Computed values

At the PBE0-D3(BJ) level, the gas-phase reaction Cu(hfac)2(C2H4) → Cu(hfac)2 + C2H4 (hfac: hexafluoroacetylacetonato) (remark: a ligand is only loosely held) shows an initial-state Cu-C bond length for the ligand that is lost of 2.869 Å, a total bond order to the leaving ligand (Wiberg-Mayer analysis) of 0.06, a QTAIM charge of the leaving ligand in the reactant of 0.05 e and a vertical electronic dissociation energy (unrelaxed fragments) of 35 kJ/mol.

According to PBE0-D3(BJ)//ωB97X-D3(BJ), the gas-phase ion-pair formation e⁻ + pyrrole → C4H4N⁺ (SMILES C1=C[N]C=C1) + H⁻ + e⁻ (remark: not checked against measurements; a ground state's spin is unsure) has a thermochemical reaction threshold ΔE(0 K) of 12.62 eV.

According to transition-state theory on optB88-vdW//r2SCAN+rVV10, the reaction Si(nPr)(OMe)3 → Si(nPr)(OMe)2* + OMe* (Si(nPr)(OMe)3 = trimethoxy(propyl)silane) on clean Pt(111) (1.07 nm² periodic slab, gas held at 10 Pa) (remark: r2SCAN+rVV10 missed its lab check on sticking probabilities; its electronic state is in doubt) has a log10 of the rate constant from the adsorbed state in s⁻¹ at 250 °C of 2.7.

According to r2SCAN+rVV10, the reaction Ge-S + H2O → Ge-OH + H-S of one molecule with one Ge-S bond in a-GeS2 (transition structure for scission of a representative 2.22 Å bond in a 100° Ge–S–Ge bridge, target Ge bound to 4 S, departing S to 2 Ge) (remark: a learned potential made the glass; a higher saddle may lie on the way) has an attacked-Ge Bader charge of 1.60 e, a partial charge (Bader) on the leaving S of -0.86 e, a QTAIM charge of the molecule's O atom of -1.28 e and a q_Bader(transferred H) of 0.64 e.

At the HSE06 level, orthorhombic SrIrIn4 (Pmma) (r2SCAN-relaxed structure, b < c < a) shows a ⟨vF⟩ of 8.15 ×10⁵ m/s.

According to PBEsol, charge-compensated Co-doped tetragonal ZrO2 (P42/nmc) with Co on 3.12% of cation sites and vacancies on 1.56% of O sites (cell and ions relaxed to zero stress, single Zr31CoO63 SQS cell) (remark: not checked against measurements) has a calculated energy gap (counting any defect levels) of 1.13 eV.

According to transition-state theory on optB88-vdW//r2SCAN+rVV10 (no better than guessing on published processes), the initial uptake of HfCl4 after the inhibitor HCOOH (100 Pa; a full layer wherever it stays) on bare W(110) vs. amorphous Si3N4, NH2 and NH densities 4.3 and 4.3 nm⁻² (precursor gas at 10 Pa) (remark: r2SCAN+rVV10 missed its lab check on sticking probabilities; first steps on ideal surfaces, not a film's selectivity; one patch of a glass that a learned potential made; the limits are for a further step that takes 1 s or no time; the slab has a lower form; this approach missed its lab check on selectivity; uptake on Si3N4 may be too high; uptake on W(110) may be too high) has a log10 uptake-rate ratio, W(110) over Si3N4, at 150 °C (lower bound) of -7.2, a log10 uptake-rate ratio, W(110) over Si3N4, at 250 °C (lower bound) of -9.2, an upper end of the range of log10(rate on W(110) / rate on Si3N4) for uptake at 150 °C of 0.0 and an upper end of the range of log10(rate on W(110) / rate on Si3N4) for uptake at 250 °C of 5.2.

According to HSE06 on r2SCAN geometries, a Zn atom (neighbours O at 1.87, 1.96, 2.05 and 2.08 Å; nearest metal Ga at 2.79 Å; 2.65 Å from the defect) at interstitial H (charge +1; as a hydroxyl; nearest metals Ga at 2.5 Å, Zn at 2.6 Å, Zn at 2.6 Å, Zn at 2.7 Å and Zn at 2.7 Å) in In-Ga-Zn oxide (amorphous, 1:3:2 metal atomic ratio) (remark: such values missed their lab check; a learned potential made the glass) has a ⁶⁷Zn quadrupolar coupling constant C_Q of -30.1 MHz and an electric field gradient asymmetry parameter of 0.20.